Computed values

Task: estimate the r2SCAN on HSE06 geometries result for a Ge–H defect pair (Ge(Al)–H(i)) in w-aluminium nitride (charge +1, spin 1/2, about Cs symmetry, nucleus: N with 4 Al at 1.89 to 1.93 Å and 1 H at 2.10 Å, 2.1 Å from the atom with the most spin) (remark: this charge is never the stable one; in a test radical the isotropic part was over 25% off the all-electron value).
Answer: isotropic ¹⁴N hyperfine coupling a 15.3 MHz and axial ¹⁴N hyperfine coupling b (A∥ = a + 2b) 3.97 MHz